Computed values

Calculations on the reaction Mo(CO)6 → Mo(CO)5* + CO at a full inhibitor layer of acetic acid (bound by AcOH + OH* → C2H3O2* + H2O; 5.4 per nm²) on a-Al2O3 with an OH site density of 7.2 sites/nm² (1.11 nm² periodic slab, gas held at 10 Pa) with transition-state theory on rev-vdW-DF2//r²SCAN+rVV10 (remark: not checked against measurements; a surface atom is drawn up, over an unknown barrier; an unconfirmed saddle; one patch of a glass that a learned potential made; the reference layer relaxed to a lower form; the slab has a lower form; with estimated vibrations) yield a log10 of the net rate per site in s⁻¹, ignoring competing reactions (150 °C) of -27.1, a log10 of the net rate per site in s⁻¹, ignoring competing reactions (250 °C) of -21.9 and a log10 of the net rate per site in s⁻¹, ignoring competing reactions (350 °C) of -18.3.
With transition-state theory on optB88-vdW//r²SCAN+rVV10, we obtain for the reaction MoCp2H2 → MoH(C5H5)2* + H* (MoCp2H2 = bis(cyclopentadienyl)dihydridomolybdenum) at a full inhibitor layer of acetylacetone (enol) (bound by Hacac → C5H7O2* + ½ H2; 3.3 per nm²) on clean (110) facet of Mo (1.54 nm² periodic slab, gas held at 10 Pa) (remark: not checked against measurements; a structure isn't fully relaxed; from a constrained structure, not a true saddle; the final products' energy is unknown; the top may be a constrained point on the way into the layer; with estimated vibrations) a log10 of the net rate per site in s⁻¹, ignoring competing reactions (150 °C) of -61.5, a log10 of the net rate per site in s⁻¹, ignoring competing reactions (250 °C) of -50.0 and a log10 of the net rate per site in s⁻¹, ignoring competing reactions (350 °C) of -42.2.
Calculations on the reaction N-H* + Ru(EtCp)2 → N-Ru(EtCp)* + EtCpH (Ru(EtCp)2 = bis(ethylcyclopentadienyl)ruthenium) at a full inhibitor layer of methanesulfonic acid (bound by MeSO3H + NH2* → CH3SO3* + NH3; 3.4 per nm²) on amorphous Si3N4 with 4.3 NH2 and 4.3 NH per nm² (1.16 nm² cell, gas at 10 Pa) with transition-state theory on rev-vdW-DF2//r²SCAN+rVV10 (remark: not checked against measurements; a higher saddle may lie on the way; its edge-sharing tetrahedra may be unusually reactive; one patch of a glass that a learned potential made; the slab has a lower form; with estimated vibrations) yield a log10 of the net rate per site in s⁻¹, ignoring competing reactions (150 °C) of -46.0, a log10 of the net rate per site in s⁻¹, ignoring competing reactions (250 °C) of -37.5 and a log10 of the net rate per site in s⁻¹, ignoring competing reactions (350 °C) of -31.7.
With transition-state theory on rev-vdW-DF2//r²SCAN+rVV10, we obtain for the reaction RuO2(OH)(μ-O)* + H2 → (RuO2(OH)(μ-O)·H2)* (with its H-H bond parted) on methylated amorphous SiO2 (a model of SiOCH), with 2.8 Si-CH3 and 1.4 OH per nm², carrying the product of C-H* + RuO4 → C-(RuO4·H)* (1.45 nm² periodic slab, gas held at 10 Pa) (remark: not checked against measurements; a higher saddle may lie on the way; a spin crossing wasn't calculated; one patch of a glass that a learned potential made; the path was followed in a higher electronic state; the slab may have a lower form; with estimated vibrations) a log10 of the net rate per site in s⁻¹, ignoring competing reactions (150 °C) of -12.9, a log10 of the net rate per site in s⁻¹, ignoring competing reactions (250 °C) of -9.9, a log10 of the net rate per site in s⁻¹, ignoring competing reactions (350 °C) of -7.9 and a log10 of the net rate per site in s⁻¹, ignoring competing reactions (450 °C) of -6.5.
With transition-state theory on optB88-vdW//r²SCAN+rVV10, we obtain for the reaction Ta(NtBu)(NMe2)3 → C10H26N4Ta* + H* (by C-H scission; Ta(NtBu)(NMe2)3 = (tert-butylimido)tris(dimethylamido)tantalum) at a full inhibitor layer of aniline (bound by aniline → C6H6N* + ½ H2; 2.0 per nm²) on clean (110) facet of W (1.48 nm² periodic slab, gas held at 10 Pa) (remark: not checked against measurements; assumes that the H is carried off; with estimated vibrations) a log10 of the net rate per site in s⁻¹, ignoring competing reactions (150 °C) of 2.1, a log10 of the net rate per site in s⁻¹, ignoring competing reactions (250 °C) of 0.4 and a log10 of the net rate per site in s⁻¹, ignoring competing reactions (350 °C) of -0.8.
With transition-state theory on rev-vdW-DF2//r²SCAN+rVV10, we obtain for the reaction [C6H5N]H* + MoO2Cl2 → [C6H5N]MoOCl2(OH)* at a full inhibitor layer of aniline (bound by aniline → C6H6N* + ½ H2; 2.0 per nm²), less one molecule per cell, on clean (0001) facet of Co (1.47 nm² periodic slab, gas held at 10 Pa) (remark: not checked against measurements; a higher saddle may lie on the way; an upper limit; other bonds change too; with estimated vibrations) a log10 of the net rate per site in s⁻¹, ignoring competing reactions (250 °C) of 4.2, a log10 of the net rate per site in s⁻¹, ignoring competing reactions (400 °C) of 4.2 and a log10 of the net rate per site in s⁻¹, ignoring competing reactions (550 °C) of 3.8.
With transition-state theory on optB88-vdW//r²SCAN+rVV10, we obtain for the reaction Hf(NMe2)4 → HfC8H24N4(H)* (in which the surface's O-H bond parts, with what it took from the surface in brackets; Hf(NMe2)4 = tetrakis(dimethylamido)hafnium) on a-HfO2 with an OH site density of 6.7 sites/nm² (1.19 nm² periodic slab, gas held at 10 Pa) (remark: r2SCAN+rVV10 missed its lab check on sticking probabilities; from a constrained structure, not a true saddle; includes a rearrangement of the surface; one patch of a glass that a learned potential made; the product can fall back, so it assumes a further step that takes 1 s; with estimated vibrations) a log10 of the net rate per site in s⁻¹, ignoring competing reactions (150 °C) of 4.1, a log10 of the net rate per site in s⁻¹, ignoring competing reactions (250 °C) of 4.1, a log10 of the net rate per site in s⁻¹, ignoring competing reactions (350 °C) of 1.2 and a log10 of the net rate per site in s⁻¹, ignoring competing reactions (450 °C) of -1.8.
With transition-state theory on optB88-vdW//r²SCAN+rVV10, we obtain for the reaction Hf(NMe2)4 → C8H23HfN4* + H* (by C-H scission; Hf(NMe2)4 = tetrakis(dimethylamido)hafnium) at a full inhibitor layer of butylamine (bound by BuNH2 → C4H10N* + ½ H2; 2.5 per nm²), less one molecule per cell, on clean (0001) facet of Ru (1.57 nm² periodic slab, gas held at 10 Pa) (remark: not checked against measurements; assumes that the H is carried off; with estimated vibrations) a log10 of the net rate per site in s⁻¹, ignoring competing reactions (150 °C) of 4.1, a log10 of the net rate per site in s⁻¹, ignoring competing reactions (250 °C) of 4.0 and a log10 of the net rate per site in s⁻¹, ignoring competing reactions (350 °C) of 3.2.
With transition-state theory on r²SCAN+rVV10, we obtain for the reaction WF6 → WF5* + F* at a full inhibitor layer of acetic acid (bound by AcOH → C2H3O2* + ½ H2; 5.6 per nm²) on bare TiN(100) surface (1.78 nm² periodic slab, gas held at 10 Pa) (remark: not checked against measurements; from a constrained structure, not a true saddle; its electronic state is in doubt; other bonds change too; the adsorbed precursor is ionized, so this holds only at about one per cell; the inhibitors move aside, over an unknown barrier; the product can fall back, so it assumes a further step that takes 1 s; with estimated vibrations) a log10 of the net rate per site in s⁻¹, ignoring competing reactions (250 °C) of -5.9, a log10 of the net rate per site in s⁻¹, ignoring competing reactions (400 °C) of -7.5 and a log10 of the net rate per site in s⁻¹, ignoring competing reactions (550 °C) of -8.5.
Calculations on the reaction [C5H5N]H* + HfCl4 → [C5H5N]HfCl3* + HCl at a full inhibitor layer of pyridine (bound by pyridine + H* → C5H6N*; 1.4 per nm²) on a-TiO2 with an OH site density of 4.1 sites/nm² (1.46 nm² periodic slab, gas held at 10 Pa) with transition-state theory on r²SCAN+rVV10 (remark: not checked against measurements; a lower path may exist; an unconfirmed saddle; one patch of a glass that a learned potential made; the reference layer relaxed to a lower form; with estimated vibrations) yield a log10 of the net rate per site in s⁻¹, ignoring competing reactions (150 °C) of -5.6, a log10 of the net rate per site in s⁻¹, ignoring competing reactions (250 °C) of -2.0 and a log10 of the net rate per site in s⁻¹, ignoring competing reactions (350 °C) of -0.2.
With transition-state theory on rev-vdW-DF2//r²SCAN+rVV10, we obtain for the reaction [C6H6N]* + Ru(tmm)(CO)3 → [C6H6N]Ru(tmm)(CO)2* + CO (Ru(tmm)(CO)3 = tricarbonyl(trimethylenemethane)ruthenium) at a full inhibitor layer of aniline (bound by aniline + OH* → C6H6N* + H2O; 3.9 per nm²) on a-Ta2O5 with an OH site density of 4.7 sites/nm² (1.27 nm² periodic slab, gas held at 10 Pa) (remark: not checked against measurements; one patch of a glass that a learned potential made; the slab has a lower form; with estimated vibrations) a log10 of the net rate per site in s⁻¹, ignoring competing reactions (150 °C) of -27.0, a log10 of the net rate per site in s⁻¹, ignoring competing reactions (250 °C) of -22.0 and a log10 of the net rate per site in s⁻¹, ignoring competing reactions (350 °C) of -18.6.
With transition-state theory on HSE06-D3(BJ)//r²SCAN+rVV10, we obtain for the reaction O-H* + SiMe3(NMe2) → O-SiMe3* + HNMe2 (SiMe3(NMe2) = (dimethylamino)trimethylsilane) on Cu2O(100) with 5.6 bridging OH/nm² (model of native copper oxide) (1.43 nm² periodic slab, gas held at 10 Pa) (remark: r2SCAN+rVV10 missed its lab check on sticking probabilities) a log10 of the net rate per site in s⁻¹, ignoring competing reactions (150 °C) of -1.4, a log10 of the net rate per site in s⁻¹, ignoring competing reactions (250 °C) of -1.5, a log10 of the net rate per site in s⁻¹, ignoring competing reactions (350 °C) of -1.5 and a log10 of the net rate per site in s⁻¹, ignoring competing reactions (450 °C) of -1.5.
Calculations on the reaction [C4H9O3P]H* + Ru(EtCp)2 → [C4H9O3P]Ru(EtCp)* + EtCpH (Ru(EtCp)2 = bis(ethylcyclopentadienyl)ruthenium) at a full inhibitor layer of butylphosphonic acid (bound by BuPO3H2 + H* → PC4H10O3* + H2; 5.1 per nm²) on H/Si(100)-(2×1) at one H per dimer atom (1.18 nm² periodic slab, gas held at 10 Pa) with transition-state theory on r²SCAN+rVV10 (remark: not checked against measurements; from a constrained structure, not a true saddle; the final products' energy is unknown; with estimated vibrations) yield a log10 of the net rate per site in s⁻¹, ignoring competing reactions (150 °C) of -76.3, a log10 of the net rate per site in s⁻¹, ignoring competing reactions (250 °C) of -62.4 and a log10 of the net rate per site in s⁻¹, ignoring competing reactions (350 °C) of -52.9.
Calculations on the reaction Ru(dmbd)(CO)3 → Ru(dmbd)(CO)2* + CO* (Ru(dmbd)(CO)3 = tricarbonyl(2,3-dimethylbutadiene)ruthenium) at a full inhibitor layer of butylphosphonic acid (bound by BuPO3H2 → PC4H10O3* + ½ H2; 5.4 per nm²) on clean (111) facet of Cu (1.48 nm² periodic slab, gas held at 10 Pa) with transition-state theory on optB88-vdW//r²SCAN+rVV10 (remark: not checked against measurements; a surface atom is drawn up, over an unknown barrier; from a constrained structure, not a true saddle; the final products' energy is unknown; the inhibitors move aside, over an unknown barrier; with estimated vibrations) yield a log10 of the net rate per site in s⁻¹, ignoring competing reactions (150 °C) of -40.9, a log10 of the net rate per site in s⁻¹, ignoring competing reactions (250 °C) of -33.8 and a log10 of the net rate per site in s⁻¹, ignoring competing reactions (350 °C) of -28.9.
With transition-state theory on r²SCAN+rVV10, we obtain for the reaction C6H11O* + H2 → C6H12O + H* at a full inhibitor layer of 3-hexyne (bound by hexyne + H* → C6H11*; 3.0 per nm²) on monoclinic ZrO2(-111), hydroxylated (4.5 bridging OH per nm²) (1.33 nm² periodic slab, gas held at 10 Pa) (remark: this method missed its lab check on layers' densities and losses; a higher saddle may lie on the way) a log10 of the net rate per site in s⁻¹, ignoring competing reactions (150 °C) of -17.5, a log10 of the net rate per site in s⁻¹, ignoring competing reactions (250 °C) of -12.5, a log10 of the net rate per site in s⁻¹, ignoring competing reactions (350 °C) of -9.2 and a log10 of the net rate per site in s⁻¹, ignoring competing reactions (450 °C) of -7.3.
With transition-state theory on ωB97M-V//r²SCAN+rVV10, we obtain for the reaction Mo(NtBu)2(NMe2)* + H2 → MoH(NtBu)2* + HNMe2 on AlN(0001), with NH2 on three in four of the top Al atoms and NH3 on the rest, carrying the product of N-H* + Mo(NtBu)2(NMe2)2 → N-Mo(NtBu)2(NMe2)* + HNMe2 (1.00 nm² periodic slab, gas held at 10 Pa) (remark: not checked against measurements; the adsorbed and transition states count from slightly different forms of the surface; the polar slab has an unscreened field; the precursor's own reaction is doubtful; the reference surface relaxed to a lower form) a log10 of the net rate per site in s⁻¹, ignoring competing reactions (150 °C) of -19.0, a log10 of the net rate per site in s⁻¹, ignoring competing reactions (250 °C) of -14.9, a log10 of the net rate per site in s⁻¹, ignoring competing reactions (350 °C) of -12.1 and a log10 of the net rate per site in s⁻¹, ignoring competing reactions (450 °C) of -10.0.